Calculated properties

Q: What does phonons at Γ and the response to a field (r2SCAN+rVV10) give for ordered Sn0.5Ge0.5Se [P21/c] (temperature: 600, bands: hse06, carriers: electrons, doping: 19)?
A: The ε_s (AMSET input) is 26.6 and the effective polar optical phonon energy ħω_po is 21 meV.